Simulation summary

## tetragonal Ga3NiYGe in I4mm
r2SCAN results
total magnetic moment per atom: 0.00 μ_B/atom

## monoclinic AcK3Br6 in C2/m
r²SCAN0 results
total magnetic moment per atom: 0.00 μ_B/atom

## tetragonal CuAgRb2Br6 in I4/mmm
r²SCAN+rVV10 results
total magnetic moment per atom: 0.00 μ_B/atom

## monoclinic CrCaTeO6 in C2
r²SCAN+U+rVV10 results
total magnetic moment per atom: 0.00 μ_B/atom

## cubic HgAgNa2 in F-43m
r2SCAN results
total magnetic moment per atom: 0.00 μ_B/atom

## rhombohedral NbSn2LuO6 in R-3
r2SCAN results
total magnetic moment per atom: 0.00 μ_B/atom

## hexagonal Hg3Pd2Cs in P6/mmm
r²SCAN+rVV10 results
total magnetic moment per atom: 0.00 μ_B/atom

## orthorhombic CaSrRbCl5 in Fmmm
r²SCAN+rVV10 results
total magnetic moment per atom: 0.00 μ_B/atom

## trigonal Hf4Ni4S11 in P-3m1
r2SCAN results
remark: the magnetic order is undecided
total magnetic moment per atom: 0.00 μ_B/atom

## monoclinic Ga2Sr3As4 in C2/c
r²SCAN+rVV10 results
total magnetic moment per atom: 0.00 μ_B/atom

## rhombohedral Cs6OTeBr2 in R3
r²SCAN+rVV10 results
total magnetic moment per atom: 0.00 μ_B/atom

## RbAuCO3 in Fmmm
HSE06+D3 results
total magnetic moment per atom: 0.00 μ_B/atom

## hexagonal Rh9Sr2B6 in P6/mmm
r2SCAN results
total magnetic moment per atom: 0.00 μ_B/atom

## monoclinic Mn2NaO4 in C2/m
r²SCAN+U results
remark: the magnetic order is undecided
total magnetic moment per atom: 1.00 μ_B/atom

## LuOCl in R-3m
HSE06+D3 results
total magnetic moment per atom: 0.00 μ_B/atom

## cubic Cu3Si in Fm-3m
r2SCAN results
total magnetic moment per atom: 0.00 μ_B/atom